First-principles data

## CaNi₂Sb₂ in C2/m
r2SCAN+rVV10 results
D(E) averaged from about 0.2 eV below to about 0.2 eV above E_F: 0.463 states/eV per atom

## KScTe₂ in P6₃/mmc
r²SCAN results
Debye temperature derived from elastic moduli: 222.7 K